Task: estimate the crystal optics for second-harmonic generation (r²SCAN+rVV10's bands, shifted to HSE06's gap) result for K2S2Te (Cmc21) (wavelength: 10600).
Answer: birefringent walk-off at the best phase-matching orientation for a 10600 nm pump 13.3 °, double refraction for 10600 nm light 0.679 and min. phase-matched λ_2ω 749 nm